DFT results

When Ru on the Al site in ordered Ga0.125Al0.875N in No. 8 (alloy with ordered site occupancy, 4b crystallographic site with 4 adjacent nitrogen atoms, 1.89 Å away on average) is calculated with r2SCAN with HSE06 band edges, the minimum stable charge q_min is -2 e.
We ran HSE on Ag on the Sn site in rutile tin(IV) oxide (remark: a charge may not be stable) and found that its minimum stable charge q_min is -2 e.
We ran DD-RSH-CAM on Ga on Y's site in YAl3N4 in Cm (an ordered alloy) and found that its minimum stable charge q_min is 0.00 e.
When a Cu interstitial defect in alpha-quartz germanium(IV) oxide is calculated with DD-RSH-CAM (remark: a lower state may be missing; a further charge may be stable; this method missed its lab check), the minimum stable charge q_min is 0.00 e.
When Ir on Ti's site in anatase TiO2 in I41/amd is calculated with r2SCAN with HSE06 band edges, the minimum stable charge q_min is -1 e.
We ran DD-RSH-CAM on P on Zr's site in ZrSiO4 in I41/amd (remark: the carriers may be the host's own; a charge may not be stable; this method missed its lab check) and found that its minimum stable charge q_min is -3 e.
When Ir on the Hf site in o-hafnium(IV) oxide in No. 29 is calculated with r2SCAN with HSE06 band edges, the minimum stable charge q_min is -3 e.
We ran r2SCAN+rVV10 with HSE06 band edges on a Cr interstitial defect in rhombohedral dibismuth tritelluride in No. 166 (remark: a lower state may be missing; a further charge may be stable; this method missed its lab check) and found that its minimum stable charge q_min is 0.00 e.
When Se on the N site in beta-trisilicon tetranitride in No. 176 (Wyckoff position 2c, coordinated by 3 Si at an average distance of 1.73 Å) is calculated with DD-RSH-CAM (remark: this method missed its lab check), the minimum stable charge q_min is -1 e.
When Y on the Zn site in zinc-blende ZnTe is calculated with DD-RSH-CAM (remark: this method missed its lab check), the minimum stable charge q_min is -1 e.
We ran r2SCAN with HSE06 band edges on Ag on the Si site in zinc-blende Ge0.5Si0.5 in No. 216 (remark: a charge may not be stable) and found that its minimum stable charge q_min is -2 e.
When Mg on the Sr site in cubic strontium titanium trioxide is calculated with DD-RSH-CAM, the minimum stable charge q_min is 0.00 e.
When Ta on the Y site in rhombohedral yttrium oxide fluoride in No. 166 is calculated with r2SCAN with HSE06 band edges (remark: the carriers may be the host's own; a charge may not be stable; a further charge may be stable), the minimum stable charge q_min is -3 e.
When Pt on the Zr site in monoclinic zirconium(IV) oxide is calculated with r2SCAN with HSE06 band edges, the minimum stable charge q_min is -4 e.
We ran DD-RSH-CAM on Ba on the Zn site in IGZO in No. 160 and found that its minimum stable charge q_min is 0.00 e.
When Be on the Al site in ordered Sc0.125Al0.875N in No. 8 (alloy with ordered site occupancy, 2a crystallographic site with 4 adjacent nitrogen atoms, 1.91 Å away on average) is calculated with HSE (remark: not checked against measurements), the minimum stable charge q_min is -1 e.
We ran r2SCAN with HSE06 band edges on interstitial Ni in zinc-blende AlP in F-43m (remark: a lower state may be missing; a further charge may be stable) and found that its minimum stable charge q_min is 0.00 e.
When Na on the B site in cubic boron monoarsenide in No. 216 is calculated with DD-RSH-CAM (remark: a charge may not be stable), the minimum stable charge q_min is -2 e.
We ran HSE on Y on Mo's site in 2H-MoSe2 in P63/mmc (remark: a charge may not be stable; not checked against measurements) and found that its minimum stable charge q_min is -3 e.
When interstitial P in HfZrO4 in P21 (an ordered alloy) is calculated with DD-RSH-CAM (remark: a lower state may be missing; the guest may have taken a host atom's site; this method missed its lab check), the minimum stable charge q_min is -3 e.
We ran r2SCAN+rVV10 with HSE06 band edges on Ba on W's site in 2H-WSe2 in P63/mmc and found that its minimum stable charge q_min is -2 e.
When interstitial C in wurtzite GaN in P63mc is calculated with r2SCAN with HSE06 band edges (remark: a lower state may be missing), the minimum stable charge q_min is -1 e.
When P on the S site in wurtzite cadmium monosulfide is calculated with DD-RSH-CAM (remark: this method missed its lab check), the minimum stable charge q_min is -1 e.
We ran r2SCAN+rVV10 with HSE06 band edges on a Si interstitial defect in t-tellurium (remark: a lower state may be missing; a further charge may be stable; this method missed its lab check) and found that its minimum stable charge q_min is 0.00 e.